First-principles data

CsGeSbCl6 (space group R3m) by r2SCAN+rVV10 -> computed minimum direct energy gap 1.86 eV
In3Sr (space group Pm-3m) by r2SCAN -> spin polarization P of the electric current (P < 0 for minority spin) 0.0 %